| Crystal | Space group | Case | Functional | Defect formation enthalpy ΔH$_f$ [eV] |
|---|---|---|---|---|
| orthorhombic Au$_{12}$In$_3$Bi | Amm2 | neutral Au-site vacancy (VAu) (site 3 of 7), 32-atom supercell, elemental reference states | PBEsol | 0.27 |
| HfRe3S4Te4 | R3m | neutral Hf interstitial, 24-atom cell, from the pure elements | r²SCAN | 0.00 |